According to GGA-PBEsol, randomly placed W atoms on Ni sites in NiSi (space group Pnma) (3.1 per 100 lattice sites, or 6% of the Ni sites) has a root-mean-square displacement of the atoms from their lattice sites of 0.10 Å and a largest principal strain against the perfect crystal at equal volume (in any cell, uncertain by up to 2 points) of 2.8 %.